First-principles data

DFT-r2SCAN run on intermetallic Ba4SrIn (P4/mmm) finished: Fermi-level DOS projected onto Ba 5d orbitals (per eV per Ba atom) = 0.37, Fermi-level DOS projected onto Sr 4d orbitals (per eV per Sr atom) = 0.24, Fermi-level DOS projected onto In 5s orbitals (per eV per In atom) = 0.028, Fermi-level DOS projected onto In 5p orbitals (per eV per In atom) = 0.53
r²SCAN+rVV10 run on CrV2Te2Se4 (Pc) finished: occupation n_3d per Cr atom = 5.1, mean energy of the filled chromium 3d states measured from the Fermi level = -1.89 eV, occupation n_3d per V atom = 3.8, mean energy of the filled vanadium 3d states measured from the Fermi level = -2.05 eV, occupation n_5s per Te atom = 1.8, mean energy of the filled tellurium 5s states measured from the Fermi level = -11.25 eV
r²SCAN+rVV10 shifted to the HSE06 gap run on GaPCl (R-3m) finished: static refractive index n(0) = 2.37, electronic dielectric constant = 5.64, index of refraction at 589 nm = 2.53, long-wavelength Δn = 0.021, 589 nm birefringence = 0.045, lowest photon energy with direct absorption coefficient α_dir ≥ 1 μm⁻¹ = 2.96 eV
DFT-r2SCAN run on NaCa5O6 (sodium calcium oxide) (C2/m) finished: bulk resistivity times mean free path along the axis where the product is largest = 38.7 ×10⁻¹⁶ Ω m², current spin polarisation P = -98 %